transition-state theory on r²SCAN+rVV10 gives the reaction Mo(CO)6 → Mo(CO)5* + CO at a full inhibitor layer of 1,3-dimethylimidazol-2-ylidene (bound by IMe + H* → C5H9N2*; 0.7 per nm²) on amorphous SiO<sub>2</sub> with 4.1 OH/nm² (1.45 nm² cell, gas at 10 Pa) (remark: not checked against measurements; one patch of a glass that a learned potential made; the slab has a lower form; with estimated vibrations) an E<sub>a</sub> for desorption of the gaseous product (Arrhenius, 250 °C) of 0.11 eV, a log₁₀ of the Arrhenius prefactor for desorption of the gaseous reaction product, in s⁻¹, at 250 °C of 13.5 and a common logarithm of k<sub>des</sub> in s⁻¹ for the volatile product at 250 °C of 12.4.